Crystal	Symmetry	System	Method	Remark	Formation enthalpy [eV]
SrPd2As2	I4/mmm	neutral As-on-Pd antisite, 25-atom cell, from the pure elements	DFT-PBE	doubtful: the cell's symmetry or starting geometry may have kept it from a lower structure	1.8
GeSi5	P3m1	neutral Ge interstitial, 36-atom cell, Ge-rich	DFT-PBE	-	3.1
MoRe3S4Te4	R3m	neutral Mo-on-Te antisite (next to 3 Re), 24-atom cell, from the pure elements	DFT-r2SCAN	doubtful: it includes the strain energy of another functional's geometry	3.1
LiPbOI	C2/m	neutral interstitial iodine (I_i), 24-atom supercell, elemental reference states	DFT-PBE	-	1.1
hexagonal Ge2Bi2Te5	P-3m1	neutral Ge interstitial, 36-atom cell, from the pure elements	LAK	doubtful: it includes the strain energy of another functional's geometry	2.8
Zr2Ti2Si3Ge	P1	neutral O interstitial, 32-atom cell, from the pure elements	DFT-r2SCAN	doubtful: it includes the strain energy of another functional's geometry	-1.8
ordered GaAs0.75P0.25	P-43m	neutral vacant phosphorus site (VP), 32-atom supercell, elemental reference states	PBE+D3	doubtful: it includes the strain energy of another functional's geometry	3.6
Nb2W2S5Se3	P3m1	neutral sulfur antisite on the selenium site (SSe) (site 2 of 3), 48-atom supercell, elemental reference states	PET-MAD-S 1.6 (machine-learned potential)	doubtful: it includes the strain energy of another functional's geometry	-0.6
NbAsP	C2/m	neutral arsenic antisite on the niobium site (AsNb), 36-atom supercell, elemental reference states	DFT-r2SCAN	doubtful: it includes the strain energy of another functional's geometry	4.4
GaAl2As3	P3m1	neutral interstitial gallium (Ga_i), 24-atom supercell, elemental reference states	MACE-MPA-0 (machine-learned potential)	-	2.1
ordered In0.5Ga0.5S	P-3m1	neutral interstitial indium (In_i), referenced to the elemental phases, 32 atoms per supercell, biaxial ε∥ = +0.75% in (0001)	DFT (LDA)	doubtful: it includes the strain energy of another functional's geometry	1.1
SrNi2As2	I4/mmm	neutral vacant arsenic site (VAs), (001) biaxial strain ε = +1.2% (indexed on the ordered crystal's axes), 25 atoms per cell, elemental reference states	SevenNet-l3i5 (machine-learned potential)	-	1.5